[r²SCAN] kappa-Zr₉Mo₄Co: volume per atom = 20 Å^3/atom
[r2SCAN+U] manganese titanate-I: wavenumber of the softest optical phonon = 164 cm⁻¹
[HSE06] CuGeAsS (space group #29): volume per atom = 20 Å^3/atom
[r2SCAN+rVV10] ErBiCl6 (space group C2), (001) surface: surface energy = 0.1 J/m²
[r2SCAN+U] BeGeN2 (space group I-42d), (111) surface (remark: may be polar): surface energy = 2.9 J/m²
[r²SCAN] Nb3W2Mo4 (space group P-3m1), (11-20) surface: vacuum work function = 4.5 eV
[r²SCAN] ScFeCo2 (space group R-3m), (02-21) surface: surface energy = 2.2 J/m²
[HSE06] Mg₃HgS₄ (space group #31): calculated E_gap = 3.2 eV
[HSE06] Sr₂CuCoN₂ (space group #47): calculated E_gap = 0.6 eV
[AMSET without the carriers' screening of phonons (r2SCAN's bands fitted to HSE06's, with spin-orbit coupling)] Sr₃P₄ (space group #43): relative contribution of polar optical phonons to hole scattering in the pure crystal at 600 K = 94 %, AMSET p-type PF_best/PF_worst at 600 K and the optimal doping for the best axis = 2.0, peak thermoelectric power factor (PF) for holes along the most favorable axis calculated with AMSET at 600 K = 11.7 μW/(cm K²), electrical conductivity σ computed with AMSET for 10¹⁹ cm⁻³ hole doping at 600 K = 4 S/cm, AMSET carrier mobility at a p-type doping level of 10¹⁹ cm⁻³ and T = 600 K = 3 cm² V⁻¹ s⁻¹
[HSEsol] CuAu-ordered GaAlAs₂ (space group #115): magnetic moment per atom = 0.0 μ_B/atom
[r2SCAN, with independent particles] CaNiIn₃ (space group #62): k (film, λ = 193 nm) = 2.01, n (film, λ = 193 nm) = 0.80, absorber thickness for OD = 3 at λ = 193 nm = 57 nm